Calculated properties

Calculations on SbNO in P21/c with DFT-PBEsol (remark: doubtful) yield a mean density of states in a window of roughly ±0.4 eV centred on E_F of 0.083 states/eV per atom.